Computed values

At the DFT (PBEsol) level, MoNi [Pmma, no. 51] ([001]–[100] shear strain: +4.5%) shows a lowest optical phonon at the zone centre (negative if imaginary) of 71.26 cm⁻¹.
According to HLE17, Hg3Mn3Se4Te2 [P3m1] (remark: not the ground state) has a net moment of 1.25 μB per atom.
According to HSE06+D3(BJ), TlGa3O4Cl4 [Fmm2] has an energy of formation of -1.42 eV per atom.
At the r2SCAN meta-GGA level, NaPPtS<sub>4</sub> [I4/mcm, no. 140] (at a pressure of 1.5 GPa) shows a volume of 22.3 Å³ per atom.